Simulation summary

When CrMn2Co (P4/mmm) is calculated with DFT-r2SCAN, the unscreened Drude ħω_p is 2.13 eV, the lowest principal unscreened plasma frequency is 1.55 eV, the lowest bulk plasmon energy is 15.36 eV, the αs (opaque sample) is 47 %, the light transmittance τv of a 10 nm layer is 19 % and the hyperbolic bandwidth is 0.00 eV.